Computed values

[HSE] trigonal CsScTe2O8 (P-3m1, #164): theoretical band gap = 4.8 eV